First-principles data

DFT (r2SCAN) gives CoCuIn3 (P3m1, #156) a density of states within about 0.2 eV of the Fermi level of 0.354 states/eV per atom, a Drude plasma energy (mean over directions) of 4.297 eV, a Drude plasma energy (in the basal plane) of 4.703 eV, a Drude plasma energy (along c) of 3.338 eV, a resistivity times mean free path, ρλ (mean over directions) of 16.98 10⁻¹⁶ Ω m² and a resistivity times mean free path, ρλ (in the basal plane) of 14.46 10⁻¹⁶ Ω m². DFT (LDA) predicts that La2InNiB2N2 (P-4m2, #115) has a density of states within about 0.2 eV of the Fermi level of 0.330 states/eV per atom. DFT (PBEsol) gives TaV2N (C2/m, #12) a density of states within about 0.2 eV of the Fermi level of 0.589 states/eV per atom, a mean Fermi velocity of 3.206 10⁵ m/s, a shear modulus (Hill average) of 116.8 GPa, a Young's modulus (Hill average) of 303.4 GPa, a Drude plasma energy (mean over directions) of 4.153 eV and a resistivity times mean free path, ρλ (mean over directions) of 11.54 10⁻¹⁶ Ω m². PBEsol+D3 gives SrMgZn2Ge2 (P-3m1, #164) a density of states within about 0.2 eV of the Fermi level of 0.177 states/eV per atom. DFT (PBEsol) gives Ba2Cd2P2O (I4/mmm) a density of states within about 0.2 eV of the Fermi level of 0.154 states/eV per atom, a shear modulus (Hill average) of 25.56 GPa, a Young's modulus (Hill average) of 65.74 GPa, an elastic constant C11 of 102.5 GPa, an elastic constant C12 of 54.62 GPa and an elastic constant C13 of 20.12 GPa. BLYP predicts that CoMn7 (Fm-3m) has a density of states within about 0.2 eV of the Fermi level of 1.416 states/eV per atom and a largest spin moment on one atom of 0.003 μB. optB88-vdW gives CaScSe2 (P4/mmm, #123) a density of states within about 0.2 eV of the Fermi level of 0.462 states/eV per atom and a mean Fermi velocity of 5.082 10⁵ m/s. vdW-DF predicts that ScRuNiZn (Pmmm, #47) has a density of states within about 0.2 eV of the Fermi level of 0.478 states/eV per atom and a mean Fermi velocity of 4.276 10⁵ m/s. DFT (r2SCAN) gives In3Zn (Pm-3m, #221) (remark: doubtful) a density of states within about 0.2 eV of the Fermi level of 0.374 states/eV per atom and a mean Fermi velocity of 15.64 10⁵ m/s. DFT (r2SCAN) gives TaVTi4Ga2 (I4/mmm, #139) (+2% (001) biaxial strain, out-of-plane dimension fixed) a density of states within about 0.2 eV of the Fermi level of 0.958 states/eV per atom, a spin polarisation near the Fermi level of -19.86 %, a largest spin moment on one atom of 2.209 μB, an energy relative to the unstrained cell of 9.846 meV/atom and a mean in-plane stress, positive in tension of 4.789 GPa. DFT (r2SCAN) gives RhPd (I41/amd) a density of states within about 0.2 eV of the Fermi level of 1.644 states/eV per atom and a mean Fermi velocity of 3.122 10⁵ m/s. hybrid DFT (HSE06) gives Au4BC (P4/mmm) a density of states within about 0.2 eV of the Fermi level of 0.429 states/eV per atom. PBEsol+SOC gives DyFe2O6 (P-31m, #162) a density of states within about 0.2 eV of the Fermi level of 1.390 states/eV per atom, a largest spin moment on one atom of 4.756 μB and a largest orbital moment on one atom, in size of 2.534 μB. DFT (PBEsol) predicts that MoNi2Ga (P4/mmm) has a density of states within about 0.2 eV of the Fermi level of 0.847 states/eV per atom, a shear modulus (Hill average) of 90.48 GPa, a Young's modulus (Hill average) of 238.4 GPa, an elastic constant C11 of 336.7 GPa, an elastic constant C12 of 142.2 GPa and an elastic constant C13 of 185.3 GPa. HISS gives La4Cu3Ge (Pmm2, #25) a density of states within about 0.2 eV of the Fermi level of 0.842 states/eV per atom. DFT (r2SCAN) gives MoAg2 (R-3m) a density of states within about 0.2 eV of the Fermi level of 0.662 states/eV per atom, a mean Fermi velocity of 6.312 10⁵ m/s, a Drude plasma energy (mean over directions) of 7.311 eV, a Drude plasma energy (in the basal plane) of 7.695 eV, a Drude plasma energy (along c) of 6.474 eV and a resistivity times mean free path, ρλ (mean over directions) of 7.029 10⁻¹⁶ Ω m².